First-principles data

A (0001) slab of low quartz (SiO$_2$) (film 7.3 angstroms in thickness) was studied in HSE06@PBE, where its ionisation energy equals 9.88 eV. In the lab, SiO2 (amorphous) shows an ionisation energy of 9.4 eV.
A neutral Si vacancy in FeB-type HfSi (supercell size: 32 atoms) was studied in DFT (PBE), where its DOS within ~0.4 eV of E$_F$ equals 0.416 states/eV per atom.